Computed values

Cd3Hg2Se4Te (Imm2); Stillinger-Weber (force field); bulk modulus 50 GPa
MnPd2PtNi4 (P4/mmm); SevenNet-0 (machine-learned potential); bulk modulus 178 GPa
CoGa2Al6 (P-62m); PBEsol; bulk modulus 89 GPa
Mg4La4CdAg3In4 (P-43m); r2SCAN; bulk modulus 56 GPa
ZnIn2SnN4 (Pm); SOGGA11; bulk modulus 133 GPa
BeMg3Se2Te2 (Pmm2); SevenNet-l3i5 (machine-learned potential); bulk modulus 40 GPa
YHfPt6 (P4/mmm); MACE-MPA-0 (machine-learned potential); bulk modulus 218 GPa
LaFe2Si (P6_3/mmc); PBEsol; bulk modulus 113 GPa